Computed values

| formula | case | theory | remark | highest occupied energy level vs. that of the ferroelectric Pca2_1 film, aligned on the anions [eV] | CBM relative to the polar Pca21 film's CBM, anion-aligned [eV] |
|---|---|---|---|---|---|
| antipolar orthorhombic Pbca ZrO2 with a strontium cation fraction of 3.12% and a compensating oxygen-vacancy concentration of 1.56% of O sites | εxx = εyy = +2% referred to the polar phase's (111) plane, this phase's own lowest-energy orientation, one SQS realization, Zr31SrO63 | HSE06 on r2SCAN+rVV10 geometries | not checked against measurements | -0.05 | 0.14 |
| monoclinic ZrO2 (P21/c) alloyed with Ge at 6.25% of the metal sites | εxx = εyy = +1% referred to the polar phase's (001) plane, this phase's own lowest-energy orientation, one SQS realization, Zr30Ge2O64 | HSE06 on r2SCAN+rVV10 geometries | not checked against measurements | 0.02 | -0.21 |
| O-deficient t-Hf0.5Zr0.5O2 (P42/nmc) with 1.56% of O sites vacant and uncompensated | εxx = εyy = -2% referred to the polar phase's (001) plane, this phase's own lowest-energy orientation, one SQS realization, Hf16Zr16O63 | HSE06 on r2SCAN+rVV10 geometries | not checked against measurements | 0.27 | 0.06 |
| Ba-doped tetragonal (P42/nmc) ZrO2 with Ba on 3.12% of cation sites and compensating vacancies on 1.56% of O sites | εxx = εyy = 0% referred to the polar phase's (001) plane, this phase's own lowest-energy orientation, one SQS realization, Zr31BaO63 | HSE06 on r2SCAN+rVV10 geometries | not checked against measurements | -0.05 | 0.26 |
| monoclinic (P21/c) HfO2 with Ti on 6.25% of the cation sites | clamped to the polar phase's (111) plane at +3% biaxial strain, in its own lowest orientation, one quasi-random Hf30Ti2O64 cell | HSE06 on r2SCAN+rVV10 geometries | not checked against measurements | -0.08 | 0.01 |
| polar Pca2₁ phase of HfO2 with 6.25 cat.% Al and compensating vacancies on 1.56% of O sites | εxx = εyy = +1% referred to the polar phase's (001) plane, this phase's own lowest-energy orientation, one SQS realization, Hf30Al2O63 | HSE06 on r2SCAN+rVV10 geometries | not checked against measurements | -0.01 | 0.01 |
| polar orthorhombic (Pca21) HfO2 with Ba on 3.12% of the cation sites and compensating vacancies on 1.56% of the O sites | clamped to the polar phase's (111) plane at +3% biaxial strain, in its own lowest orientation, one quasi-random Hf31BaO63 cell | HSE06 on r2SCAN+rVV10 geometries | not checked against measurements | 0.00 | 0.00 |
| antipolar Pbca phase of HfO2 | εxx = εyy = 0% referred to the polar phase's (001) plane, this phase's own lowest-energy orientation | HSE06 on r2SCAN+rVV10 geometries | not checked against measurements | -0.13 | -0.19 |
| antipolar orthorhombic Pbca Hf0.5Zr0.5O2 with a calcium cation fraction of 3.12% and a compensating oxygen-vacancy concentration of 1.56% of O sites | εxx = εyy = +2% referred to the polar phase's (111) plane, this phase's own lowest-energy orientation, one SQS realization, Zr16Hf15CaO63 | HSE06 on r2SCAN+rVV10 geometries | not checked against measurements | -0.07 | 0.27 |
| antipolar orthorhombic Pbca Hf0.5Zr0.5O2 with a gallium cation fraction of 6.25% and a compensating oxygen-vacancy concentration of 1.56% of O sites | εxx = εyy = -1% referred to the polar phase's (001) plane, this phase's own lowest-energy orientation, one SQS realization, Hf15Zr15Ga2O63 | HSE06 on r2SCAN+rVV10 geometries | not checked against measurements | -0.03 | 0.05 |
| polar orthorhombic (Pca21) Hf0.5Zr0.5O2 with Ti on 6.25% of the cation sites | clamped to the polar phase's (111) plane at -1% biaxial strain, in its own lowest orientation, one quasi-random Hf15Zr15Ti2O64 cell | HSE06 on r2SCAN+rVV10 geometries | not checked against measurements | 0.00 | 0.00 |
| Sc-doped tetragonal (P42/nmc) ZrO2 with Sc on 6.25% of cation sites and compensating vacancies on 1.56% of O sites | εxx = εyy = 0% referred to the polar phase's (001) plane, this phase's own lowest-energy orientation, one SQS realization, Zr30Sc2O63 | HSE06 on r2SCAN+rVV10 geometries | not checked against measurements | -0.14 | 0.43 |
| antipolar orthorhombic (Pbca) HfO2 with Sr on 3.12% of the cation sites and compensating vacancies on 1.56% of the O sites | clamped to the polar phase's (001) plane at -3% biaxial strain, in its own lowest orientation, one quasi-random Hf31SrO63 cell | HSE06 on r2SCAN+rVV10 geometries | not checked against measurements | -0.15 | 0.33 |
| Ti-alloyed polar Pca2₁ ZrO2 with Ti on 6.25% of cation sites | εxx = εyy = +3% referred to the polar phase's (001) plane, this phase's own lowest-energy orientation, one SQS realization, Zr30Ti2O64 | HSE06 on r2SCAN+rVV10 geometries | not checked against measurements | -0.01 | 0.04 |
| Ce-alloyed polar Pca2₁ ZrO2 with Ce on 6.25% of cation sites | εxx = εyy = +2% referred to the polar phase's (111) plane, this phase's own lowest-energy orientation, one SQS realization, Zr30Ce2O64 | HSE06 on r2SCAN+rVV10 geometries | not checked against measurements | 0.00 | 0.00 |
| antipolar orthorhombic Pbca HfO2 with a magnesium cation fraction of 3.12% and a compensating oxygen-vacancy concentration of 1.56% of O sites | εxx = εyy = -3% referred to the polar phase's (111) plane, this phase's own lowest-energy orientation, one SQS realization, Hf31MgO63 | HSE06 on r2SCAN+rVV10 geometries | not checked against measurements | -0.07 | 0.06 |